Computed values

Sr₅Bi₂OS in P4/mmm, No. 123 by r²SCAN -> hole mass (harmonic mean over directions) 0.229 m_e, shear modulus (Hill average) 28.88 GPa, Young's modulus (Hill average) 70.59 GPa, elastic constant C11 85.69 GPa, elastic constant C12 18.30 GPa